At the r2SCAN level, Rb2TiVF11 [I4mm] (no spin) shows a calculated density of 2.92 g/cc and an energy of cohesion of 4.65 eV per atom.
At the PBE level, Lu2HfO5 [C2/c, monoclinic] shows a total magnetic moment per atom of 0.0 μB per atom.
According to r2SCAN, BaCo12B6 [R-3m, rhombohedral] has a calculated density of 7.76 g/cc, an energy relative to competing phases of 53 meV atom⁻¹, an energy of cohesion of 5.18 eV per atom and a DOS at the Fermi level of 0.45 per eV per atom.
According to PBE, KCuH2 [I4/mcm, tetragonal] has a formation enthalpy of 0.0 eV per atom.
According to r2SCAN, Li2MgS2 [Pna2_1, orthorhombic] has a calculated density of 1.89 g/cc, an energy relative to competing phases of 104 meV atom⁻¹ and an energy of cohesion of 3.63 eV per atom.
According to r2SCAN, Co7Zn [Fm-3m, cubic] has a total magnetic moment per atom of 1.6 μB per atom.
According to r2SCAN, GeNBr [Pca21] has a formation enthalpy of -0.4 eV per atom.
According to r2SCAN, Ba3Lu2O6 [Pmmn] has an atomic volume of 18 Å³/atom.
According to r2SCAN+rVV10, CsTaS3 [Cmc2_1, orthorhombic] has an atomic volume of 28 Å³/atom.
According to HSE06, Li3Be2O2F3 [P-3m1] has a calculated minimum direct band gap of 9.47 eV.
At the r2SCAN+rVV10 level, ScCoC2 [P4/nmm] shows a formation enthalpy of -0.4 eV per atom.
According to r2SCAN, Na2ZnO2 [P2_1/c, monoclinic] has a calculated density of 3.55 g/cc, an energy relative to competing phases of 23 meV atom⁻¹ and an energy of cohesion of 3.38 eV per atom.